DFT results

## the gas-phase reaction GaBr3(py) → GaBr3 + pyridine, py: pyridine
r2SCAN-D4//PBE0-D3(BJ) results
remark: this method missed its lab check
bond dissociation enthalpy, ΔH_298: 134.6 kJ/mol

## gas-phase reaction Pb(OiPr)2 → Pb(OiPr) + OiPr
r2SCAN-D4//PBE0-D3(BJ) results
remark: not checked against measurements
bond dissociation enthalpy, ΔH_298: 267.0 kJ/mol